Relaxed structures from a DFT study of Ge at the Σ5 (001) twist grain boundary in fcc Cu

They can include metastable forms and reference structures, such as a clean host or a free molecule. Learned potentials proposed many of the starting structures, and made any amorphous part.

A slab (Cu149Ge), relaxed in r2SCAN with the first 20 atoms held:
150
Lattice="5.6536 5.6536 0 -5.6536 5.6536 0 0 0 38.16" pbc="T T F"
Cu 0.785 1.468 17.111
Cu -1.386 2.646 17.111
Cu 1.963 3.638 17.111
Cu -0.207 4.817 17.111
Cu 0.785 7.121 17.111
Cu -1.386 8.3 17.111
Cu 1.963 9.292 17.111
Cu -0.207 10.47 17.111
Cu -2.538 5.969 17.332
Cu 3.116 5.969 17.332
Cu 0.289 3.142 19.046
Cu 0.289 8.796 19.046
Cu -3.035 4.294 19.266
Cu 2.619 4.294 19.266
Cu -0.863 5.473 19.266
Cu 4.791 5.473 19.266
Cu -4.213 6.466 19.266
Cu 1.441 6.465 19.266
Cu -2.042 7.644 19.266
Cu 3.612 7.644 19.266
Cu 0.854 1.446 6.49
Cu -1.407 2.577 6.49
Cu -3.668 3.708 6.491
Cu 1.985 3.708 6.49
Cu -0.277 4.838 6.49
Cu -2.538 5.969 6.491
Cu 3.115 5.969 6.49
Cu 0.854 7.1 6.491
Cu -1.408 8.23 6.491
Cu -0.277 10.492 6.491
Cu -0.842 0.881 8.221
Cu 0.289 3.142 8.221
Cu -1.972 4.272 8.222
Cu 3.681 4.273 8.221
Cu -4.234 5.404 8.222
Cu 1.419 5.403 8.221
Cu -0.842 6.535 8.222
Cu -3.104 7.666 8.222
Cu 2.55 7.665 8.221
Cu 0.289 8.796 8.221
Cu 0.853 1.447 10.015
Cu -1.407 2.578 10.015
Cu -3.669 3.706 10.015
Cu 1.984 3.707 10.015
Cu -0.275 4.837 10.015
Cu -2.538 5.969 10.013
Cu 3.116 5.969 10.013
Cu 0.853 7.1 10.015
Cu -1.407 8.232 10.015
Cu -0.276 10.491 10.015
Cu -0.842 0.882 11.798
Cu 0.289 3.142 11.809
Cu -1.971 4.273 11.798
Cu 3.683 4.273 11.798
Cu -4.234 5.402 11.797
Cu 1.419 5.402 11.798
Cu -0.842 6.536 11.797
Cu -3.105 7.665 11.798
Cu 2.549 7.665 11.798
Cu 0.289 8.796 11.808
Cu 0.855 1.438 13.584
Cu -1.415 2.577 13.584
Cu -3.66 3.708 13.584
Cu 1.993 3.708 13.584
Cu -0.277 4.846 13.584
Cu -2.538 5.969 13.573
Cu 3.116 5.969 13.573
Cu 0.854 7.092 13.584
Cu -1.416 8.23 13.584
Cu -0.277 10.5 13.584
Cu 0.289 3.142 15.317
Cu 0.289 8.796 15.317
Cu -0.867 0.871 15.381
Cu -1.982 4.298 15.382
Cu 3.671 4.298 15.381
Cu -4.209 5.413 15.382
Cu 1.445 5.413 15.381
Cu -0.867 6.525 15.382
Cu -3.094 7.64 15.382
Cu 2.56 7.64 15.381
Cu -0.267 1.472 21
Cu 1.961 2.585 21.002
Cu -1.384 3.699 21.002
Cu -4.808 4.815 21.001
Cu 0.844 4.813 21
Cu -0.268 7.124 21.001
Cu 1.96 8.241 21
Cu -1.382 9.351 21
Cu -2.538 5.969 21.066
Cu 3.116 5.969 21.064
Cu -1.972 2.02 22.8
Cu 0.288 3.142 22.813
Cu -3.106 4.265 22.807
Cu 2.55 4.264 22.8
Cu -0.833 5.402 22.807
Cu 4.82 5.403 22.801
Cu -4.243 6.536 22.807
Cu 1.411 6.535 22.801
Cu -1.97 7.673 22.807
Cu 0.289 8.796 22.814
Cu -0.281 1.446 24.596
Cu 1.985 2.579 24.597
Cu -1.408 3.706 24.597
Cu -4.803 4.839 24.597
Cu 0.858 4.839 24.596
Cu -2.538 5.969 24.581
Cu 3.115 5.969 24.58
Cu -0.274 7.099 24.597
Cu 1.986 8.226 24.596
Cu -1.409 9.365 24.596
Cu -1.977 2.01 26.386
Cu 0.288 3.142 26.378
Cu -3.105 4.277 26.376
Cu 2.554 4.274 26.386
Cu -0.846 5.402 26.376
Cu 4.809 5.408 26.385
Cu -4.231 6.536 26.376
Cu 1.422 6.53 26.385
Cu -1.972 7.661 26.376
Cu 0.288 8.796 26.378
Cu -0.27 1.455 28.168
Cu 1.991 2.576 28.169
Cu -1.414 3.708 28.169
Cu -4.801 4.845 28.169
Cu 0.847 4.829 28.168
Cu -2.538 5.969 28.177
Cu 3.115 5.969 28.177
Cu -0.276 7.093 28.169
Cu 1.975 8.238 28.168
Cu -1.399 9.353 28.169
Cu -1.975 2.012 29.953
Cu 0.288 3.142 29.975
Cu -3.106 4.268 29.97
Cu 2.551 4.272 29.953
Cu -0.836 5.402 29.97
Cu 4.811 5.406 29.954
Cu -4.241 6.536 29.97
Cu 1.419 6.532 29.954
Cu -1.971 7.67 29.97
Cu 0.288 8.796 29.975
Cu -0.293 1.436 31.724
Cu 1.964 2.555 31.702
Cu -1.388 3.729 31.702
Cu -4.779 4.819 31.703
Cu 0.869 4.848 31.724
Cu -2.538 5.969 31.701
Cu -0.298 7.119 31.703
Cu 1.995 8.215 31.724
Cu -1.418 9.377 31.724
Ge 3.115 5.969 31.872

A slab (Cu150Ge), relaxed in r2SCAN with the first 20 atoms held:
151
Lattice="5.6536 5.6536 0 -5.6536 5.6536 0 0 0 38.16" pbc="T T F"
Cu 0.785 1.468 17.111
Cu -1.386 2.646 17.111
Cu 1.963 3.638 17.111
Cu -0.207 4.817 17.111
Cu 0.785 7.121 17.111
Cu -1.386 8.3 17.111
Cu 1.963 9.292 17.111
Cu -0.207 10.47 17.111
Cu -2.538 5.969 17.332
Cu 3.116 5.969 17.332
Cu 0.289 3.142 19.046
Cu 0.289 8.796 19.046
Cu -3.035 4.294 19.266
Cu 2.619 4.294 19.266
Cu -0.863 5.473 19.266
Cu 4.791 5.473 19.266
Cu -4.213 6.466 19.266
Cu 1.441 6.465 19.266
Cu -2.042 7.644 19.266
Cu 3.612 7.644 19.266
Cu 0.855 1.446 6.488
Cu -1.407 2.577 6.488
Cu -3.669 3.708 6.489
Cu 1.985 3.708 6.488
Cu -0.277 4.839 6.488
Cu -2.538 5.969 6.488
Cu 3.116 5.969 6.489
Cu 0.854 7.099 6.489
Cu -1.408 8.23 6.488
Cu -0.277 10.492 6.489
Cu -0.842 0.881 8.22
Cu 0.289 3.142 8.219
Cu -1.973 4.273 8.219
Cu 3.681 4.272 8.22
Cu -4.234 5.404 8.22
Cu 1.42 5.403 8.219
Cu -0.842 6.535 8.22
Cu -3.104 7.665 8.219
Cu 2.55 7.666 8.22
Cu 0.289 8.796 8.22
Cu 0.853 1.447 10.013
Cu -1.406 2.578 10.013
Cu -3.669 3.707 10.013
Cu 1.984 3.706 10.013
Cu -0.275 4.838 10.012
Cu -2.538 5.969 10.011
Cu 3.116 5.969 10.011
Cu 0.853 7.1 10.013
Cu -1.407 8.231 10.014
Cu -0.276 10.491 10.013
Cu -0.842 0.882 11.796
Cu 0.289 3.143 11.807
Cu -1.971 4.274 11.797
Cu 3.682 4.273 11.797
Cu -4.234 5.402 11.796
Cu 1.419 5.402 11.796
Cu -0.842 6.535 11.797
Cu -3.105 7.665 11.797
Cu 2.549 7.665 11.797
Cu 0.289 8.796 11.806
Cu 0.854 1.438 13.582
Cu -1.415 2.577 13.583
Cu -3.661 3.708 13.582
Cu 1.993 3.708 13.583
Cu -0.277 4.846 13.584
Cu -2.538 5.969 13.573
Cu 3.115 5.969 13.572
Cu 0.855 7.092 13.582
Cu -1.415 8.23 13.582
Cu -0.277 10.5 13.582
Cu 0.289 3.142 15.318
Cu 0.289 8.796 15.317
Cu -0.867 0.871 15.38
Cu -1.983 4.298 15.381
Cu 3.672 4.298 15.38
Cu -4.209 5.413 15.38
Cu 1.445 5.413 15.381
Cu -0.867 6.525 15.38
Cu -3.094 7.64 15.381
Cu 2.56 7.64 15.38
Cu -0.266 1.471 21
Cu 1.961 2.586 21.004
Cu -1.384 3.698 21.002
Cu -4.81 4.813 21
Cu 0.845 4.812 21.001
Cu -0.266 7.125 21.001
Cu 1.96 8.24 21.003
Cu -1.384 9.352 21
Cu -2.539 5.97 21.065
Cu 3.116 5.97 21.064
Cu -1.97 2.018 22.805
Cu 0.287 3.142 22.813
Cu -3.104 4.266 22.804
Cu 2.551 4.267 22.804
Cu -0.834 5.403 22.802
Cu 4.82 5.403 22.803
Cu -4.244 6.534 22.804
Cu 1.411 6.534 22.803
Cu -1.971 7.673 22.803
Cu 0.287 8.798 22.814
Cu -0.279 1.445 24.599
Cu 1.984 2.575 24.588
Cu -1.406 3.708 24.594
Cu -4.8 4.838 24.598
Cu 0.855 4.839 24.595
Cu -2.539 5.968 24.584
Cu 3.116 5.969 24.588
Cu -0.28 7.1 24.594
Cu 1.984 8.229 24.587
Cu -1.407 9.364 24.598
Cu -1.976 2.011 26.381
Cu 0.292 3.141 26.378
Cu -3.104 4.269 26.376
Cu 2.551 4.272 26.381
Cu -0.844 5.404 26.383
Cu 4.81 5.405 26.386
Cu -4.234 6.535 26.381
Cu 1.421 6.537 26.376
Cu -1.979 7.665 26.377
Cu 0.289 8.795 26.383
Cu -0.281 1.446 28.176
Cu 1.984 2.577 28.175
Cu -1.404 3.704 28.167
Cu -4.802 4.841 28.176
Cu 0.858 4.843 28.167
Cu -2.544 5.964 28.168
Cu 3.115 5.966 28.177
Cu -0.282 7.102 28.166
Cu 1.984 8.23 28.176
Cu -1.405 9.361 28.176
Cu -1.974 2.004 29.977
Cu 0.284 3.146 29.96
Cu -3.102 4.276 29.959
Cu 2.557 4.271 29.977
Cu -0.843 5.403 29.959
Cu 4.81 5.403 29.982
Cu -4.245 6.536 29.977
Cu 1.415 6.531 29.959
Cu -1.97 7.661 29.959
Cu 0.288 8.803 29.976
Cu 1.983 2.576 31.703
Cu -1.432 3.729 31.701
Cu 0.83 4.815 31.701
Cu -2.518 5.991 31.7
Cu -0.254 7.078 31.701
Cu 1.984 8.231 31.703
Cu -0.27 1.52 31.757
Cu -4.729 4.829 31.757
Cu 3.039 5.978 31.757
Cu -1.418 9.287 31.756
Ge 4.807 5.403 33.24
